Calculated properties

## PtNiCu6 (C2/m)
hybrid DFT (HSE06) results
D(E) averaged from about 0.2 eV below to about 0.2 eV above E_F: 0.253 states/eV per atom

## Co2ZnSi (Fm-3m)
DFT (PBEsol) results
remark: doubtful: the average over energy may be far from the value at the Fermi level itself, and can even change the other way
D(E) averaged from about 0.2 eV below to about 0.2 eV above E_F: 0.669 states/eV per atom

## Ca3NiAl3Si2 (P-62m), (10-10) slab, thickness t = 11.8 Å
DFT (PBEsol) results
D(E) averaged from about 0.2 eV below to about 0.2 eV above E_F: 0.603 states/eV per atom

## InAuNiSn (C2/m), (010) slab, thickness t = 6.2 Å
vdW-DF-cx results
D(E) averaged from about 0.2 eV below to about 0.2 eV above E_F: 0.541 states/eV per atom

## Ta3Nb4Mn (P4/mmm), (110) slab, thickness t = 4.5 Å
DFT (PBEsol) results
D(E) averaged from about 0.2 eV below to about 0.2 eV above E_F: 1.426 states/eV per atom
spin polarization near E_F: 0.20 %
maximum local spin moment: 0.862 Bohr magnetons

## MgY3Ir3Zn2 (Amm2)
r²SCAN+SOC results
D(E) averaged from about 0.2 eV below to about 0.2 eV above E_F: 0.481 states/eV per atom

## Nb4Ru5Co (C2/m), (110) slab, thickness t = 11.9 Å
optPBE-vdW results
D(E) averaged from about 0.2 eV below to about 0.2 eV above E_F: 0.832 states/eV per atom

## HfGeTe (P4/nmm), (100) slab, thickness t = 9.6 Å
DFT (r2SCAN) results
D(E) averaged from about 0.2 eV below to about 0.2 eV above E_F: 0.288 states/eV per atom

## Zr3Ti2Ag (P4/mmm), (110) surface, 8.7 Å film
vdW-DF2 results
D(E) averaged from about 0.2 eV below to about 0.2 eV above E_F: 1.560 states/eV per atom

## Rh3Cu (R-3m), (11-20) surface, 13.3 Å film
DFT (r2SCAN) results
D(E) averaged from about 0.2 eV below to about 0.2 eV above E_F: 1.308 states/eV per atom

## TiCoNiZn (F-43m), (110) slab, thickness t = 4.1 Å
DFT-LDA results
D(E) averaged from about 0.2 eV below to about 0.2 eV above E_F: 0.700 states/eV per atom

## HfIrGe (Pnma), (100) slab, thickness t = 9.7 Å
HSEsol results
D(E) averaged from about 0.2 eV below to about 0.2 eV above E_F: 0.215 states/eV per atom

## AgCu (P21/m), (001) slab, thickness t = 17.9 Å
GAM results
D(E) averaged from about 0.2 eV below to about 0.2 eV above E_F: 0.278 states/eV per atom

## Ti5GaSb2 (I4/mcm), (101) slab, thickness t = 11.5 Å
hybrid DFT (HSE06) results
D(E) averaged from about 0.2 eV below to about 0.2 eV above E_F: 0.512 states/eV per atom

## Ta3Pd (Cmmm)
DFT (r2SCAN) results
D(E) averaged from about 0.2 eV below to about 0.2 eV above E_F: 0.931 states/eV per atom
average v_F: 4.154 10⁵ m/s

## CoPt3, (111)-cut slab, slab thickness of about 11 Å
HSE03 results
D(E) averaged from about 0.2 eV below to about 0.2 eV above E_F: 0.598 states/eV per atom
spin polarization near E_F: -3.97 %
maximum local spin moment: 2.508 Bohr magnetons

## Ta5Co (C2/m), (100) slab, thickness t = 9.6 Å
DFT (PBEsol) results
D(E) averaged from about 0.2 eV below to about 0.2 eV above E_F: 1.216 states/eV per atom
spin polarization near E_F: 7.65 %
maximum local spin moment: 0.607 Bohr magnetons

## YbNi2Ge2 (I4/mmm), (100) slab, thickness t = 4.0 Å
TASK results
remark: doubtful
D(E) averaged from about 0.2 eV below to about 0.2 eV above E_F: 0.621 states/eV per atom

## TaRh2Al, (110)-cut slab, approximately 10 Å thick, with Sn on the outermost Al sites
DFT (r2SCAN) results
D(E) averaged from about 0.2 eV below to about 0.2 eV above E_F: 0.559 states/eV per atom

## ScMnSi (P4/nmm), (100) slab, thickness t = 5.6 Å
DFT (PBEsol) results
D(E) averaged from about 0.2 eV below to about 0.2 eV above E_F: 0.938 states/eV per atom
spin polarization near E_F: 7.74 %
maximum local spin moment: 2.490 Bohr magnetons

## MgYTl (P-62m), (10-10) slab, thickness t = 12.9 Å
DFT (PBEsol) results
D(E) averaged from about 0.2 eV below to about 0.2 eV above E_F: 0.633 states/eV per atom

## HfGeS (P4/nmm), (100) slab, thickness t = 9.0 Å
SCAN+rVV10 results
D(E) averaged from about 0.2 eV below to about 0.2 eV above E_F: 0.299 states/eV per atom

## Ca4Pd2Au (R-3m), (0001) surface, 8.1 Å film
r²SCAN+SOC results
D(E) averaged from about 0.2 eV below to about 0.2 eV above E_F: 0.629 states/eV per atom

## HfZr3NbN5 (Imm2), (010) surface, 6.8 Å film
DFT-LDA results
D(E) averaged from about 0.2 eV below to about 0.2 eV above E_F: 0.386 states/eV per atom

## MnNiSn (F-43m), (110) surface, 10.2 Å film
DFT (r2SCAN) results
D(E) averaged from about 0.2 eV below to about 0.2 eV above E_F: 0.477 states/eV per atom
maximum local spin moment: 4.135 Bohr magnetons

## Pd2Cu7 (P-31m), (11-20) slab, thickness t = 6.8 Å
DFT (r2SCAN) results
D(E) averaged from about 0.2 eV below to about 0.2 eV above E_F: 0.385 states/eV per atom

## ordered CaSnAs0.5P0.5, (110)-cut slab, approximately 12 Å thick, with Sr on the outermost Ca sites
DFT (r2SCAN) results
D(E) averaged from about 0.2 eV below to about 0.2 eV above E_F: 0.267 states/eV per atom

## LaMnFeSi2 (I-4m2), (100) slab, thickness t = 5.9 Å
DFT (PBEsol) results
D(E) averaged from about 0.2 eV below to about 0.2 eV above E_F: 0.761 states/eV per atom
spin polarization near E_F: -2.15 %
maximum local spin moment: 2.631 Bohr magnetons

## vanadium monoxide (VO) (R-3m)
DFT (PBEsol) results
D(E) averaged from about 0.2 eV below to about 0.2 eV above E_F: 0.683 states/eV per atom
average v_F: 4.639 10⁵ m/s

## Sr2Ca6Ir (Fm-3m), (111) slab, thickness t = 6.5 Å
optB88-vdW results
remark: doubtful
D(E) averaged from about 0.2 eV below to about 0.2 eV above E_F: 0.550 states/eV per atom

## Co3Si (Pmmn), (100) slab, thickness t = 5.9 Å
HSEsol results
D(E) averaged from about 0.2 eV below to about 0.2 eV above E_F: 0.236 states/eV per atom
spin polarization near E_F: 20.62 %
maximum local spin moment: 1.992 Bohr magnetons

## YScPd2Ga2 (P-3m1), (11-20) slab, thickness t = 4.4 Å
WC results
D(E) averaged from about 0.2 eV below to about 0.2 eV above E_F: 0.724 states/eV per atom